Simulation summary

When the reaction O-H* + MoCp2H2 → O-MoH2(C5H5)* + CpH (MoCp2H2 = bis(cyclopentadienyl)dihydridomolybdenum) on hydroxylated m-ZrO2(-111), bridging OH coverage 4.5 nm⁻² (1.33 nm² cell) is calculated with rev-vdW-DF2//r2SCAN+rVV10 (remark: not checked against measurements), the reaction energy to the adsorbed products, relative to the separated reactants is 0.19 eV, the reaction energy between isolated reactants and isolated products is 0.16 eV and the energy required to desorb the gaseous product is -0.03 eV.
We ran harmonic transition-state theory on r2SCAN+rVV10//rev-vdW-DF2 on the reaction Ru(C2H5)Cp(CO)2* + O* → Ru(C2H5)(CO)2* + cyclo[CH(O)CHCHCHCH]* on Ru(10-15) (remark: the same calculation in rev-vdW-DF2 missed its lab check on barriers; the saddle is only one stage's, and another may be higher; DFT didn't follow the whole path; the saddle is mainly another motion than the bond's breaking) and found that its log10 of the forward rate constant in site⁻¹ s⁻¹ at 200 °C and unit coverages is -7.0, its log10 of the forward rate constant in site⁻¹ s⁻¹ at 300 °C and unit coverages is -3.6, its log10 of the forward rate constant in site⁻¹ s⁻¹ at 400 °C and unit coverages is -1.2 and its log10 of the reverse rate constant in s⁻¹ at 300 °C, per site at unit coverages is -8.9.
We ran ωB97M-V/SMD//B3LYP-D4 with 12 explicit outer waters on [Cr(NH3)(H2O)5]^3+ + NH3 <=> [Cr(NH3)2(H2O)4]^3+ + H2O (aqueous) (remark: this method missed its lab check; the method's mean absolute error on like measurements is 1.8 log units) and found that its log10 of the stability constant at 25 °C is 4.1 and its standard molar Gibbs energy of reaction at 25 °C is -23.5 kJ mol⁻¹.
We ran r2SCAN ΔSCF on r2SCAN+rVV10 geometries on a C atom (bonded to H, N and C, and to Ir of the surface; one of 2 alike) of intact adsorbed pyridine on pristine iridium (111) substrate (coverage 0.98 per nm²) (remark: not checked against measurements) and found that its core-level C 1s binding-energy shift (relative to C bonded to H, N and C in gaseous pyridine, after adding the adsorbate-free surface's work function) is -0.93 eV, its initial-state part of the C 1s shift (relative to C bonded to H, N and C in gaseous pyridine, after adding the adsorbate-free surface's work function) is 2.04 eV and its final-state (screening) part of the C 1s shift (relative to C bonded to H, N and C in gaseous pyridine, after adding the adsorbate-free surface's work function) is -2.97 eV.
When the reaction Si(nBu)(OH)3 → Si(nBu)(OH)2* + OH* (Si(nBu)(OH)3 = butyltrihydroxysilane) on bare Cu(111) (0.88 nm² cell) is calculated with rev-vdW-DF2//r2SCAN+rVV10 (remark: not checked against measurements), the reaction energy to the adsorbed products relative to the separated reactants (annealed surface) is 0.17 eV.
When BO adsorbed on the Mo(110) surface is calculated with rev-vdW-DF2, the sum of net atomic Bader charges over the adsorbate is -0.92 e, the ΔWF on adsorption, 1.12 nm² per adsorbate is 0.13 eV and the upper end of the adsorbate's harmonic vibrational spectrum is 1285 cm^-1.
We ran transition-state theory on HSE06-D3(BJ)//r2SCAN+rVV10 on the reaction N-H* + TiCl4 → N-TiCl3* + HCl at a full inhibitor layer of acetic acid (bound by AcOH + NH2* → C2H3O2* + NH3; 4.3 per nm²), less one molecule per cell, on amorphous Si3N4 with 4.3 NH2 and 4.3 NH per nm² (1.16 nm² cell, gas at 10 Pa) (remark: not checked against measurements; its edge-sharing tetrahedra may be unusually reactive; one patch of a glass that a learned potential made; the slab has a lower form; with estimated vibrations) and found that its common logarithm of the net per-site reaction rate in s⁻¹ at 150 °C, competition from other reactions ignored is -2.7, its common logarithm of the net per-site reaction rate in s⁻¹ at 250 °C, competition from other reactions ignored is 0.3 and its common logarithm of the net per-site reaction rate in s⁻¹ at 350 °C, competition from other reactions ignored is 1.7.
We ran ωB97M-V//r2SCAN+rVV10 with a CCSD(T) cluster correction on the reaction O-H* + GeH4 → O-GeH3* + H2 on amorphous SiO2 with 4.1 OH per nm² (1.45 nm² cell) (remark: not checked against measurements; one patch of a glass that a learned potential made; the slab has a lower form) and found that its reaction energy to the adsorbed products, relative to the separated reactants is -0.31 eV, its reaction energy between isolated reactants and isolated products is -0.25 eV and its energy required to desorb the gaseous product is 0.07 eV.
We ran r2SCAN+rVV10 on MeCHO adsorbed on amorphous Al2O3 with 7.2 OH per nm² (coverage 0.90 per nm², intact) (remark: one small patch, and a learned potential made the glass; the surface is metastable, as it has a lower form; at best metastable, as a reacted form is lower in r2SCAN+rVV10) and found that its shortest adsorbate–surface O–Al distance is 2.00 Å, its maximum adsorption-induced C–O bond length change is 0.026 Å, its largest Δr(C–C) upon adsorption is -0.023 Å and its maximum adsorption-induced C–H bond length change is -0.017 Å.
We ran HISS on O_i in low-density a-InGaZnO4 (ρ = 4.75 g/cm³) (at a site where it rests at charge 0 as a peroxide ion, with O bonded to Ga at 1.89 Å, In at 2.15 Å, and O bonded to Zn at 2.05 Å, In at 2.22 Å, Fermi level at the conduction band minimum, against ½O2) (remark: a learned potential made the glass; not checked against measurements, and a related check on crystals missed; one site in one model; includes a lasting rearrangement of the glass) and found that its energy required to form the defect in charge state 0 is 0.96 eV and its energy required to form the defect in charge state -2 is -2.18 eV.
When a Si atom (bonded to 2 O at 1.62 to 1.66 Å and 2 Si at 2.38 to 2.50 Å; 0.5 Å into the Si from the interface) in a stack of Si4O5N2 layer on the (001) surface of silicon is calculated with HSE06 ΔSCF (remark: atoms' shifts narrowly missed their lab check; one small model of the interface; the frozen core made Si's shifts 12% too large in test molecules), the EB − ⟨EB⟩ for Si 2p (average taken inside the Si layer) is 2.22 eV.
We ran ωB97M-V//ωB97X-D3(BJ) on gaseous SiF4(NH3) (name: amminetetrafluorosilicon) and found that its ΔE for relaxation of the cation from the neutral geometry to a weakly bound fragment complex is -2.72 eV.
We ran harmonic transition-state theory on RPBE//rev-vdW-DF2 on the reaction Ni(Cp)* → Ni* + (Cp)* on Si-terminated NiSi2(111) and found that its log₁₀ of the forward rate constant kf (s⁻¹) at 200 °C is 7.9, its log₁₀ of the forward rate constant kf (s⁻¹) at 300 °C is 8.8, its log₁₀ of the forward rate constant kf (s⁻¹) at 400 °C is 9.4 and its log10 of the reverse rate constant in s⁻¹ at 300 °C, per site at unit coverages is 9.7.
We ran r2SCAN+rVV10 on wurtzite-type AlN with magnesium substituted on 8.33% and hafnium on 8.33% of the cation sites ((0001) film at -1% biaxial strain, one quasi-random Al40Mg4Hf4N48 cell) (remark: this method missed its lab check) and found that its electronic dielectric constant in the basal plane is 4.47 and its electronic dielectric constant along [0001] is 4.73.
We ran r2SCAN on an O atom (bonded to 2 In and 1 Ga; 3.40 Å from the defect) at an O vacancy (charge +2; the missing O was bonded to 2 In and 1 Zn; nearest metals In at 2.5 Å, In at 2.5 Å, Zn at 2.6 Å, Ga at 2.7 Å and Ga at 3.4 Å) in amorphous In-Ga-Zn oxide (In:Ga:Zn = 2:1:1) (remark: not checked against measurements; a learned potential made the glass; without the cell's charged background, about 0.2 eV higher per unit of positive charge; with the core hole its sign may differ) and found that its initial-state O 1s core-level binding energy shift relative to the O average in the defect-free film is 0.05 eV and its O 1s binding energy shift in the initial-state approximation, relative to the same atom without the defect is 0.15 eV.
When the reaction [C3H7O]* + HfCp(NMe2)3 → NMe2* + [C3H7O]Hf(C5H5)(NMe2)2 (HfCp(NMe2)3 = (cyclopentadienyl)tris(dimethylamido)hafnium) at a full inhibitor layer of isopropanol (bound by iPrOH + OH* → C3H7O* + H2O; 5.0 per nm²), less one molecule per cell, on a-HfO2 slab with 6.7 surface OH per nm² (1.19 nm² cell, gas at 10 Pa) is calculated with transition-state theory on HSE06-D3(BJ)//r2SCAN+rVV10 (remark: not checked against measurements; from a constrained structure, not a true saddle; one patch of a glass that a learned potential made; the final products' energy is unknown; with estimated vibrations), the common logarithm of the net per-site reaction rate in s⁻¹ at 150 °C, competition from other reactions ignored is -51.1, the common logarithm of the net per-site reaction rate in s⁻¹ at 250 °C, competition from other reactions ignored is -42.7 and the common logarithm of the net per-site reaction rate in s⁻¹ at 350 °C, competition from other reactions ignored is -37.0.
When the Ca atom adsorbed on Ca-terminated C15-Al2Ca(100) (ideal cut, lowest-energy termination) is calculated with r2SCAN + transition-state theory with r2SCAN vibrations (remark: this method missed its lab check on pure metals' adatoms; uses lower magnetic states in which it wasn't relaxed; this ideal face wouldn't be stable in equilibrium), the log10 of the single-defect diffusivity D in cm²/s at T = 300 °C along the faster of two orthogonal in-plane directions is -6.9, the log10 of the surface mass-transport diffusion coefficient times surface layer thickness (δD_s, cm³/s) at 100 °C, faster of two perpendicular in-plane axes, stoichiometric crystal is -26.4, the log10 of the surface mass-transport diffusion coefficient times surface layer thickness (δD_s, cm³/s) at 300 °C, faster of two perpendicular in-plane axes, stoichiometric crystal is -20.2 and the log10 of the surface mass-transport diffusion coefficient times surface layer thickness (δD_s, cm³/s) at 400 °C, faster of two perpendicular in-plane axes, stoichiometric crystal is -18.5.
When an isolated Al atom on suspended defect-free single-layer 2H-WSe2, strained 4% biaxially in tension is calculated with RPBE on r2SCAN+rVV10 geometries (remark: the same calculation in r2SCAN+rVV10 missed its lab check), the binding energy at the most stable site, relative to the free atom (positive = bound) is 0.61 eV and the transition-state energy relative to the isolated atom, for passage through the sheet is 0.73 eV.
We ran r2SCAN+rVV10 on wurtzite AlN with 16.7% La on the cation sublattice ((0001) film at -2% biaxial strain, one quasi-random Al40La8N48 cell, single domain) (remark: not checked against measurements) and found that its elastic stiffness C11 is 307 GPa, its elastic stiffness C12 is 157 GPa, its elastic stiffness C13 is 111 GPa, its elastic stiffness C33 is 339 GPa and its elastic stiffness C44 is 74 GPa.
We ran ωB97M-V/C-PCM//B3LYP-D4 on the reaction of SiH3-NHSiH3 (H-rich nitride or polysilazane model cluster) with HF2⁻ in water to break the Si–N bond (3 further explicit waters, etchant at 1 mol/L, an alternative to the lowest path found, associative path) (remark: this method missed its lab check; rough, as a constrained structure stands in for a saddle; ωB97M-V's Si-N barriers are far below those from measured etch rates) and found that its largest free energy barrier at 25 °C measured from the reactants or any preceding minimum is 57.8 kJ mol⁻¹.
We ran r2SCAN+rVV10//rev-vdW-DF2 on the surface reaction Al(N(CH3)2)2(ads) + TaCl5(ads) → Al(N(CH3)2)2Cl(ads) + TaCl4(ads) on Al-terminated Al3Ta(110) (remark: the same calculation in rev-vdW-DF2 missed its lab check; a lower minimum lies just before the saddle) and found that its barrier height from the separately adsorbed reactants is 0.06 eV.
When gaseous C2HF (name: fluoroacetylene) is calculated with r2SCAN-D4//ωB97X-D3(BJ) (remark: this method's mean absolute error is over its lab check's limit), the first vertical ionization energy is 11.10 eV.
When the reaction cyclo[CH2CH2CH2CH2CH]* → cyclo[CH2CH2CH2CHCH]* + H* on Si-terminated hexagonal MoSi2(10-11) is calculated with rev-vdW-DF2 (remark: not checked against measurements), the surface reaction energy ΔE, each adsorbate in its own cell is -0.23 eV.
We ran r2SCAN ΔSCF on r2SCAN+rVV10 geometries on an N atom (bonded to 2 C and Si, and to Al of the surface; one of 2 alike) of intact adsorbed SiH(NMe2)3 on clean AlN(10-10) (coverage 1.08 per nm²) (remark: its lab check passed, but had no case like this; at best metastable, as a reacted form is lower) and found that its N 1s XPS binding energy referred to the vacuum level of the surface before adsorption and calibrated to a single measured peak is 405.46 eV, its nitrogen 1s core-electron binding energy shift (ΔCEBE) from the same level in the substrate is 4.35 eV, its ΔBE_initial(N 1s) vs. substrate peak is 3.76 eV and its final-state term of ΔEB(N 1s) relative to the substrate peak is 0.59 eV.
When an In atom (bonded to 5 O; to 6 O without the defect; 2.35 Å from the defect) at an O vacancy (charge +2; the missing O was bonded to 2 In and 2 Ga; nearest metals Ga at 2.0 Å, In at 2.4 Å, In at 3.0 Å, Ga at 3.1 Å and In at 3.3 Å) in a-In-Ga-O (cation ratio In:Ga = 1:5) is calculated with r2SCAN (remark: such values missed their lab check, which had only other elements; a learned potential made the glass; includes a lasting rearrangement of the glass), the C_Q(¹¹⁵In) is 162 MHz and the η (EFG) is 0.87.
When Si–Si bond breaking by HF attack on SiH(SiH3)2-SiH3 in water (cluster model for Si) (3 further explicit waters, etchant at 1 mol/L, direct path with no adduct) is calculated with ωB97M-V/C-PCM//B3LYP-D4 (remark: this method missed its lab check), the ΔG(separated reactants → reactant complex) at 25 °C is 38.4 kJ mol⁻¹, the relative free energy of the TS (Si-F formation, Si-Si cleavage and 3 H transfers, separated reactants = 0, 25 °C) is 129.0 kJ mol⁻¹ and the product-complex free energy at 25 °C, referenced to the free reactants is -39.2 kJ mol⁻¹.
We ran HSE06 on Cu on Si's site in zinc-blende SiGe (space group F-43m) (an ordered alloy, charge 0, spin 1/2, about Cs symmetry, nucleus: Ge with 4 Si at 2.40 to 2.41 Å, 3.95 Å from the atom with the most spin) (remark: not the lowest state that a search found; not HSE06's ground state; probably depends on the cell's size; a mean over unlike nuclei or directions; sensitive to the k-mesh; rough, as it's sensitive to the k-mesh; the isotropic part lacks core polarization) and found that its ⁷³Ge principal hyperfine coupling constant of smallest magnitude is -3.81 MHz, its ⁷³Ge A-tensor principal component (second largest in magnitude) is -4.02 MHz and its largest-magnitude principal value of the ⁷³Ge hyperfine tensor is -10.2 MHz.
When the gas-phase reaction NbF5(PH3) → NbF5 + PH3 is calculated with a collision-limit estimate on PBE0-D3(BJ) (remark: not checked against measurements), the log₁₀ of the upper-bound high-pressure-limit rate coefficient in s⁻¹ at 200 °C is 12.0 and the log₁₀ of the upper-bound high-pressure-limit rate coefficient in s⁻¹ at 300 °C is 12.9.
We ran harmonic transition-state theory on rev-vdW-DF2 on the reaction Ir(cod)* → Ir* + cod* on Si-terminated IrSi(011) (axes b < a < c) (cod: 1,5-cyclooctadiene) (remark: this method missed its lab check on barriers; only an estimate, as no saddle converged) and found that its log₁₀ of the forward rate constant kf (s⁻¹) at 200 °C is -13.3, its log₁₀ of the forward rate constant kf (s⁻¹) at 300 °C is -8.4, its log₁₀ of the forward rate constant kf (s⁻¹) at 400 °C is -5.0 and its log10 of the reverse rate constant in s⁻¹ at 300 °C, per site at unit coverages is 4.9.
When the TS for the gas-phase reaction of MoO2Br2 with Si(OH)(OSiH3)3 to give MoO2(OH)Br and SiBr(OSiH3)3 (singlet path; second reactant: a molecular model of a lone silanol; surface modeled: silica) is calculated with ωB97X-D3(BJ), the r_Si–Br (forming bond) is 2.30 Å and the forming-bond Si-Br Mayer BO is 0.82.
When N at an interstitial site adjacent to a C substitutional in c-silicon (charge -1, Cs symmetry, local vibrational mode: the 4th highest of 5) is calculated with r2SCAN, the harmonic isotope shift ν(¹³C) − ν(¹²C) for substitution of the defect C atom is -18.8 cm^-1 and the Δω_harm (²⁸Si→³⁰Si, one Si at 1.63 Å from defect N) is -2.3 cm^-1.
When an O atom (bonded to 1 In, 1 Ga and 2 Zn; 2.55 Å from the defect) at interstitial H (charge -1; as H on metal; nearest metals Zn at 1.7 Å, Ga at 1.9 Å, Ga at 2.5 Å, Ga at 2.8 Å and Zn at 3.1 Å) in amorphous In-Ga-Zn oxide (In:Ga:Zn = 1:2:1) is calculated with LAK on r2SCAN geometries (remark: such values missed their lab check; a learned potential made the glass; usually not the lowest form at this charge; includes a lasting rearrangement of the glass), the nuclear quadrupole coupling constant C_Q of ¹⁷O is 1.04 MHz.